First-principles data

crystal  space group  case  functional  result
ScRe6Sn6  P6/mmm  -  LDA  calculated bandgap 0.0 eV
ordered In0.5Ga0.5S0.5Se0.5  R3m  -0.8% biaxial strain in the (0001) plane  MACE-MPA-0+D3(BJ) (machine-learned potential)  average volume per atom 26 Å3/atom